r²SCAN+U run on Ni₄ZnO₅ (C2/m) finished: mean free path at which the normalized cumulative κph reaches 0.5 at room temperature in r²SCAN+U BTE calculations = 118.3 nm, 4-phonon to total scattering rate ratio τ_4ph⁻¹/τ_tot⁻¹ for heat-carrying modes (phonon BTE, r2SCAN+U, 300 K) = 8.2 %